* Pt [No. 225], B trapped at a vacancy, boron with 5 Pt in its first coordination shell: PBEsol on rescaled r²SCAN geometries (remark: not checked against measurements; run without spin, though r2SCAN would give the crystal moments) binding energy of interstitial B to the vacancy (positive if they attract, without zero-point energy) 0.25 eV, binding energy of interstitial B to the vacancy (positive if they attract, with zero-point energy from r2SCAN) 0.25 eV
* O vacancy occupied by a single H atom in amorphous In-Ga-Zn-O (In:Ga:Zn = 10:1:1), site-averaged: DD-PBE0 (remark: a learned potential made the glass; not checked against measurements; leaves out sites that trap nothing, so probably too deep for the whole film; some of its traps are shallow in r2SCAN, and may ionise in a larger cell) transition level below conduction band (+1/-1) -0.78 eV, transition level below conduction band (+1/-1, after any downhill hop at each charge) -0.96 eV
* CH4 on Si-terminated Mo3Si(110): r²SCAN+rVV10//rev-vdW-DF2 (remark: the same calculation in rev-vdW-DF2 missed its lab check) adsorption energy (negative if bound) -0.16 eV
* La-doped, O-deficient tetragonal HfO2 (P42/nmc) with La on 6.25% of cation sites and compensating vacancies on 1.56% of O sites, epitaxial constraint: polar phase (111), biaxial strain -3%, orientation of lowest energy for this phase, 1 SQS, Hf30La2O63: DFT-LDA (remark: not checked against measurements; the tetragonal cell is distorted, and is tetragonal only on average) computed band gap (counting any defect levels) 4.19 eV
* reaction Rh(cod)(Cp)* → Rh(cyclo[CH2CH2CHCHCH2CHCHCH])(Cp)* + H* on Rh(111) precovered with 10.2 H per nm², 1.57 nm² cell, cod: 1,5-cyclooctadiene: harmonic transition-state theory on r²SCAN+rVV10//rev-vdW-DF2 (remark: the same calculation in rev-vdW-DF2 missed its lab check on clean surfaces' barriers; the slab's lower magnetic state isn't used; may be too fast, as any rise to the separated fragments isn't counted) log10 of the forward rate constant in s⁻¹ (200 °C) 5.3, log10 of the forward rate constant in s⁻¹ (300 °C) 6.8, log10 of the forward rate constant in s⁻¹ (400 °C) 7.8
* α-cristobalite SiO2(101) with 4.9 single silanols per nm², Si atom (in C4H12N2Si; bonded to H and 2 N, and to O of the surface) of the adsorbed product of the step O-SiH(NMe2)2* + H → O-SiH(NMe2)(NMeCH2)* + H2 (earlier: SiH(NMe2)3 binds at O-H and loses NMe2 as HNMe2), coverage 0.61 per nm²: r²SCAN on r²SCAN+rVV10 geometries (remark: the product may have lower forms) Bader charge of Si (ground state) 3.01 e, Bader charge of Si (with the core hole, counting its charge) 2.85 e, adsorbate's gain of Bader electrons with the core hole (which overstates the charge transfer) 0.22
* SnO2 (P42/mnm) doped on the Sn site at an atomic ratio P/(P+Sn) of 6.25% (1.7×10²¹ cm⁻³), neutral dopants in a periodic supercell, undoped r2SCAN lattice parameters, without SOC: HSE06 on r²SCAN geometries (remark: this method missed its lab check) computed change in the band gap on doping (between the host-like band edges) -0.621 eV
* amorphous Al2O3 film surface carrying 7.2 fluorine atoms per nm², reaction Al(acac)* + F* + Sn(acac)2(g) → Al(acac)2* + SnF(acac)(g) at a top Al atom (originally bonded to 2 O and 2 F), surface area of 1.11 nm² per cell: r²SCAN+rVV10 (remark: not checked against measurements; crowded by its periodic images; one patch of a glass that a learned potential made; the surface is metastable, as it has a lower form) reaction energy of the ligand's uptake -0.33 eV
* gas-phase reaction Sn(OEt)4 + H2S → Sn(OEt)3(SH) + EtOH: PBE0-D3(BJ) magnitude of the transition state's imaginary frequency 667 cm-1, S-H distance in the transition state (breaking bond) 1.519 Å, Sn-O distance in the transition state (breaking bond) 2.045 Å, O-H distance in the transition state (forming bond) 1.356 Å, Sn-S distance in the transition state (forming bond) 2.736 Å
* reaction Ru(C2H5)Cp(CO)2* → RuCp(CO)2* + C2H5* on Ru(0001) precovered with 5.0 O per nm², in-plane cell area 1.59 nm²: harmonic transition-state theory on optB88-vdW//rev-vdW-DF2 (remark: the same calculation in rev-vdW-DF2 missed its lab check on clean surfaces' barriers; may be too fast, as any rise to the separated fragments isn't counted) log10 of the forward rate constant in s⁻¹ (200 °C) 5.1, log10 of the forward rate constant in s⁻¹ (300 °C) 6.4, log10 of the forward rate constant in s⁻¹ (400 °C) 7.4, log10 of the reaction probability per collision from the gas (300 °C, if the layer doesn't block it) 0.0
* W(110) substrate with a pseudomorphic Ti coating, 2-monolayer film: r²SCAN+rVV10 work function 4.25 eV, shortest distance from the first layer to substrate W 2.78 Å, magnitude of the top layer's Hirshfeld spin moment per atom 1.32 μB, top layer's d-band centre relative to the Fermi level 1.44 eV
* adsorbate-free (111) surface of CoSi2 with Si/Co/Si as its top three atomic layers, Cl atom (bonded to Si and Co of the surface) of adsorbed atomic Cl, 0.91 nm⁻² coverage: RPBE ΔSCF on r²SCAN+rVV10 geometries (remark: its lab check passed, but had no case like this) core-level Cl 2p3/2 binding energy (from the Fermi level, calibrated to one measured line) 198.82 eV
* wz-AlN with a cation-site Er concentration of 16.7%, stress-free, single Al40Er8N48 special quasirandom structure, lowest-barrier path found without constraints for polarization reversal in 48 formula units: r²SCAN+rVV10 (remark: 4f levels left out) volume per cation site (at the transition state) 23.19 Å³, c/a ratio (at the transition state) 1.594, computed band gap (at the transition state) 3.47 eV
* monoclinic HfO2 [P21/c], interstitial C, net spin 0 μB at charge 0 and 1 μB at charge -1, in a metastable form at charge 0: DD-r²SCAN (remark: a lower electronic state was found; one charge is never the lowest (negative U); the host also self-traps holes; such barriers missed their lab check, and real ones can be far lower) classical capture barrier from the configuration-coordinate curves (hole capture at charge -1) 1.47 eV, Marcus capture barrier (hole capture at charge -1) 1.10 eV
* monoclinic ZrO2 [No. 14], oxygen-site vacancy complexed with an oxygen-site vacancy, charge -1, spin 1/2, on the O site with 4 Zr at a mean 2.21 Å and the O site with 4 Zr at a mean 2.21 Å, about Ci symmetry, nucleus: Zr with 6 O at 2.05 to 2.26 Å, 3.46 Å from the atom with the most spin, mean of 2 alike: PBEsol on HSE06 geometries (remark: hardly checked against measurements for such a metal; much of the isotropic part may be the PAW potential's error; the isotropic part is numerically unsure by about 3 MHz; the orbital term is left out, and may be large; the isotropic part lacks core polarization) isotropic ⁹¹Zr hyperfine coupling a -2.04 MHz
* the reaction SiBr2CH3* → SiBrCH3* + Br* on Si-terminated TiSi(210) (axes b < c < a): RPBE//rev-vdW-DF2 activation barrier from the adsorbed reactant 0.08 eV
* amorphous Si3N4 with 4.3 NH2 and 4.3 NH per nm², reaction N-H* + SiH2I2 → N-SiH2I* + HI, 1.16 nm² cell, gas at 10 Pa: transition-state theory on rev-vdW-DF2//r²SCAN+rVV10 (remark: this method missed its lab check on sticking probabilities; its edge-sharing tetrahedra may be unusually reactive; one patch of a glass that a learned potential made; the adsorbed by-product has given its proton to another atom; the slab has a lower form) log10 of the reverse rate constant in s⁻¹ (250 °C) 3.5
* wurtzite ZnO [No. 186], V_Zn-mediated Cu_Zn diffusion, path: the lowest for long-range travel within one plane, charge -2: r2SCAN meta-GGA (remark: not checked against measurements) migration barrier 1.10 eV
* hydrogenated a-SiC containing 42 atom % H (Si40C44H60 supercell), reaction Si-CH3 + H2O → Si-OH + CH4 of one molecule with one Si-CH3 bond, at one 1.88 Å bond picked for a low transition state, with the attacked Si bonded to 2 C and 2 Si, and the leaving C to 3 H and 1 Si at angles of 108°, 109° and 114° to the bond: transition-state theory on r²SCAN+rVV10 (remark: not checked against measurements; the glass is a bond-switching model; no tunnelling or back reaction) log10 of the prefactor in s⁻¹ (including the zero-point term, 25 °C) 13.2, log10 of the rate constant in s⁻¹ (once the molecule is beside the bond, 400 °C) -1.2, log10 of the rate per bond in s⁻¹ (in equilibrium with the gas at 1 bar, 400 °C) -6.4, log10 of the prefactor in s⁻¹ (including the zero-point term, 400 °C) 11.9, log10 of the rate constant in s⁻¹ (once the molecule is beside the bond, 900 °C) 4.0, log10 of the rate per bond in s⁻¹ (in equilibrium with the gas at 1 bar, 900 °C) -1.4
* free-standing (0001) film of 4 cation layers cut from hexagonal (P-3m1) La2O3, hkl for a 3.9 × 3.9 × 6.1 Å cell, 2×2 in-plane cell, +5 H2O per face per 53 Å²: r²SCAN+rVV10 (remark: not checked against measurements; the film left that phase as it relaxed, and what it became depends on the search; the phase may yet survive in DFT; sensitive to the arrangement of H) magnitude of the difference between its faces' vacuum levels 0.01 eV
* gaseous MoCpF2, name: (cyclopentadienyl)difluoromolybdenum: binary-encounter-Bethe (BEB) theory on Hartree-Fock orbitals with an ωB97M-V threshold (remark: not checked against measurements; Hartree-Fock's electronic state may differ from DFT's; a ground state's spin is unsure) electron-impact ionization rate coefficient (Maxwellian electrons, kT = 2 eV) 5.7e-16 m³/s, electron-impact ionization rate coefficient (Maxwellian electrons, kT = 3 eV) 3.5e-15 m³/s, electron-impact ionization rate coefficient (Maxwellian electrons, kT = 5 eV) 2e-14 m³/s, electron-impact ionization rate coefficient (Maxwellian electrons, kT = 10 eV) 1e-13 m³/s
* wurtzite ZnO with Ca on 8.33% of the cation sites, (0001) film at -1% biaxial strain, one quasi-random Zn44Ca4O48 cell: DFT-LDA (remark: not checked against measurements) lattice constant a 3.198 Å, lattice constant c 5.226 Å
* CuAl2 [No. 140], vanadium on the copper site: GGA-PBEsol (remark: not checked against measurements; it's magnetic in only some functionals) formation energy relative to that of V's most stable site (extreme Cu-rich limit, where a native defect costs no energy) 0.91 eV, formation energy relative to that of V's most stable site (extreme Al-rich limit, where a native defect costs no energy) 0.00 eV, formation energy relative to that of V's most stable site (chemical potentials midway between their two extremes) 0.25 eV
* brookite TiO2 with 2 Al for Ti and 2 Ta for Ti in 8 formula units, most favorable arrangement found, no external stress: DFT-LDA (remark: the same calculation in r2SCAN+rVV10 missed its lab check; these methods wrongly put other TiO2 phases below rutile; the brookite cell's phonons weren't tested) energy relative to the rutile phase -32.7 meV per formula unit
* RuSi [No. 221], free-standing 1.77 nm thick (111) film, 21-atomic-layer slab, Si termination on both surfaces, 300 K, current ∥ [1-21]: PBEsol + non-self-consistent spin-orbit coupling on rescaled r²SCAN geometries (remark: not checked against measurements) ballistic conductance per width (Fermi level shifted by -0.2 eV) 11.1 G₀/nm, ballistic conductance per width (Fermi level shifted by -0.1 eV) 10.3 G₀/nm, ballistic conductance per width (Fermi level shifted by +0.1 eV) 9.42 G₀/nm, ballistic conductance per width (Fermi level shifted by +0.2 eV) 8.17 G₀/nm
* MoBr2 adsorbed on Mo(110): optB88-vdW//rev-vdW-DF2 (remark: the same calculation in rev-vdW-DF2 missed its lab check) formation energy (against Mo(s), HBr(g) and H2(g)) -3.41 eV
* TiN(111) terminated by a full O overlayer where the next N plane would sit, with one H per three O, reaction O-H* + HfCp2Me2 → O-Hf(C5H5)2Me* + CH4 (HfCp2Me2 = bis(cyclopentadienyl)dimethylhafnium), at a gas pressure of 10 Pa, in a 0.93 nm² simulation cell: transition-state theory on rev-vdW-DF2//r²SCAN+rVV10 (remark: this method missed its lab check on sticking probabilities; a higher saddle may lie on the way) Arrhenius activation energy of the reaction from the adsorbed state (250 °C) 0.63 eV, log10 of the rate constant of the reaction from the adsorbed state in s⁻¹ (250 °C) 6.9, log10 of the reaction probability per collision (250 °C) -4.1
* monoclinic HfO2(010) between Mo(110) electrodes, Mo atom (bonded to 1 O at 2.32 Å, 8 Mo at 2.57 to 3.19 Å and 1 Hf at 3.46 Å; in the electrode's outer plane) in a stack: PBEsol ΔSCF on r²SCAN geometries (remark: atoms' shifts narrowly missed their lab check; one small model of the interface) core-level Mo 3d5/2 binding energy (from the Fermi level, calibrated to one measured line) 228.04 eV, core-level Mo 3d binding-energy shift (relative to the mean line inside the electrode) -0.14 eV, initial-state part of the Mo 3d shift (relative to the mean line inside the electrode) -0.01 eV, final-state (screening) part of the Mo 3d shift (relative to the mean line inside the electrode) -0.13 eV
* bare amorphous InGaZnO4 substrate, surface Zn atom (bonded to 3 O, and to O of the adsorbate; 1.7 Å below the adsorbate-free surface's top heavy atom) beside intact adsorbed HCOOH, 0.86 nm⁻² coverage: r²SCAN ΔSCF on r²SCAN+rVV10 geometries (remark: its lab check passed, but had no case like this; one small patch, and a learned potential made the glass; at best metastable, as a reacted form is lower) core-level Zn 2p3/2 binding-energy shift (relative to the substrate's own line) 0.45 eV, initial-state part of the Zn 2p3/2 shift (relative to the substrate's own line) 0.26 eV, final-state (screening) part of the Zn 2p3/2 shift (relative to the substrate's own line) 0.19 eV
* Si [No. 227], ordered alloy with Pb on 1 of 16 Si sites, electrically neutral F-43m cell of Si15Pb, tensile test along [111], fully relaxed apart from the imposed strain: r2SCAN meta-GGA transverse strain (perpendicular to the load and to [1-10], at 1% tensile strain) -0.2 %, transverse strain (perpendicular to the load and to [1-10], at 2.5% tensile strain) -0.4 %, transverse strain (perpendicular to the load and to [1-10], at 5% tensile strain) -0.8 %, transverse strain (perpendicular to the load and to [1-10], at 7.5% tensile strain) -1.1 %, transverse strain (perpendicular to the load and to [1-10], at 10% tensile strain) -1.3 %, transverse strain (perpendicular to the load and to [1-10], at 12.5% tensile strain) -1.5 %
* NiSi2, B step (close-packed, with a triangular microfacet) on the (111) surface, fluorite structure, unreconstructed, Si-Ni-Si trilayer-terminated terraces, stoichiometric single-layer step, vicinal (331) surface, terrace width 7.7 Å, most stable edge termination in PBEsol at mid-range chemical potentials, lowest-coordinated atom 6-fold Ni, for the 7-fold coordinated Ni atom (cutoff 2.80 Å): GGA-PBEsol outward displacement from the bulk site (normal to the vicinal surface) 0.05 Å, mean change in its bond lengths from the bulk 0.2 %, centre of its occupied d states (relative to the Fermi level) -3.17 eV
* KZrS2 [No. 166], crystal structure from r2SCAN: r²SCAN + SOC + Boltzmann transport with a constant mean free path (remark: the same calculation in r2SCAN missed its lab check; the lattice has imaginary phonons at 295 K in one or more functionals; so anisotropic that a polycrystal's value can lie far from the mean) apparent carrier density from the size of the mean Hall coefficient at 295 K 1.77 ×10²² cm⁻³, Hall mobility at 295 K per nm of mean free path 1.76 cm²/(V s)